DFT results

When Cd1 I3 Li1 (P3m1, no. 156) is calculated with r2SCAN+rVV10, the magnetic moment is 0.00 Bohr magnetons per atom. When AgTaKr2Cl6 (Fm-3m) is calculated with HSE06 hybrid DFT, the computed band-gap energy is 3.92 eV. When Ni1 P2 Th1 (P2_1/m, no. 11) is calculated with r2SCAN meta-GGA, the magnetic moment is 0.00 Bohr magnetons per atom. We ran r2SCAN meta-GGA on Ba5 Co1 Mn3 O11 (R3m, no. 160) and found that its density is 5.34 g/cm³ and its cohesive energy of the solid is 5.20 eV per atom. We ran r2SCAN meta-GGA on Ce1 La2 O5 (C2/c, no. 15) and found that its formation energy is -3.67 eV per atom. When Br2 K4 P2 Pd1 (Cmcm, no. 63) is calculated with r2SCAN+rVV10, the formation energy is -1.17 eV per atom. We ran DFT (PBE) on YSc3Al8 (P-4m2) and found that its formation energy is -0.49 eV per atom. We ran r2SCAN+D4 on SbSBr (P3m1) and found that its formation energy is -0.42 eV per atom. We ran r2SCAN with spin-orbit coupling on Na1 O3 Ru1 (Pnma, no. 62) and found that its θ_cant is 0.25 deg and its canting-induced net magnetic moment per magnetic atom is 0.005 Bohr magnetons. When Os1 Te1 Th2 (P6_3/mmc, no. 194) is calculated with DFT (PBE), the density is 11.04 g/cm³, the formation energy with respect to competing phases is -150 meV per atom, the cohesive energy of the solid is 6.68 eV per atom and the DOS(E_F) is 0.30 per eV per atom. We ran r2SCAN meta-GGA on Br4 Ca1 K1 Na1 (Imma, no. 74) and found that its V/N is 36.5 Å3/atom. When Cu1 Na2 Sb1 (F-43m, no. 216) is calculated with HSE06 hybrid DFT, the V/N is 20.5 Å3/atom. We ran r2SCAN meta-GGA on Fe5Al8 (I4/mmm) and found that its maximum on-site magnetic moment is 2.78 Bohr magnetons, its magnetization is 0.60 T, its unsigned degree of spin polarisation at E_F is 15 % and its energy by which FM order is favored over the best competing order is 29.7 meV per magnetic atom. We ran r2SCAN meta-GGA on AuCu3-type ThIn3 and found that its magnetic moment is 0.00 Bohr magnetons per atom. We ran DFT (PBEsol) on Mg3Hf2Ta2S8 (P2/m) and found that its density is 6.75 g/cm³. When thallium bismuth ditelluride (C2/m, no. 12) is calculated with r2SCAN+rVV10, the magnetic moment is 0.00 Bohr magnetons per atom. When Hf2 N2 S1 (P6_3/mmc, no. 194) is calculated with HSE06 hybrid DFT, the computed band-gap energy is 1.77 eV. When Pt3 Sc2 Zr3 (P6_3/mcm, no. 193) is calculated with r2SCAN meta-GGA, the magnetic moment is 0.00 Bohr magnetons per atom. We ran HSE06 hybrid DFT on NaSbSe2 (C2/c) and found that its computed band-gap energy is 0.84 eV. Experimentally, NaSbSe2 (Fm-3m) has a band gap of 1.3 eV (298 K, approximate). We ran HSE06 hybrid DFT on bismuth(III) fluoride (Cmcm, no. 63) and found that its computed direct band gap is 6.88 eV. We ran r2SCAN+U on Br3 Cs1 Mo1 (C2/c, no. 15) and found that its density is 4.30 g/cm³ and its formation energy with respect to competing phases is 101 meV per atom. When Ga2 La2 O7 Sr1 (I4mm, no. 107) is calculated with PBE0, the magnetic moment is 0.00 Bohr magnetons per atom. We ran HSE06 hybrid DFT on Au1 Li3 Se2 (P4_2/mcm, no. 132) and found that its computed band-gap energy is 2.93 eV. When Mg3 N4 W1 (Pmn2_1, no. 31) is calculated with r2SCAN meta-GGA, the formation energy is -1.08 eV per atom. We ran r2SCAN meta-GGA on As1 Sc1 Th1 (I4/mmm, no. 139) and found that its formation energy is -1.02 eV per atom. When La2PdPtGe6 (P4mm) is calculated with DFT (PBEsol), the logarithmically averaged phonon energy ħω_log is 12.8 meV and the λ⟨ω²⟩ is 80 meV². When Ga2 Os1 Y1 (Cmcm, no. 63) is calculated with r2SCAN meta-GGA, the density is 9.46 g/cm³, the formation energy with respect to competing phases is 122 meV per atom, the cohesive energy of the solid is 4.94 eV per atom and the DOS(E_F) is 0.67 per eV per atom. When LuYTaVO8 (I-4) is calculated with HSE06 hybrid DFT, the computed direct band gap is 4.49 eV. We ran r2SCAN+rVV10 on Li4CuAlSe4 (P21/m) and found that its computed band-gap energy is 2.45 eV. We ran r2SCAN meta-GGA on TiFeGe (P-62m) and found that its magnetic moment is 0.00 Bohr magnetons per atom. We ran r2SCAN+rVV10 on Bi1 I2 O2 Pb1 (P4/mmm, no. 123) and found that its formation energy is -1.00 eV per atom. We ran r2SCAN+rVV10 on PuO2(OH)2·H2O (P1, no. 1) and found that its V/N is 11.6 Å3/atom.